Calculations on HgGaSSe (space group R3m) with HISS yield a mean density of states in a window of roughly ±0.2 eV centred on EF of 0.457 states/eV per atom.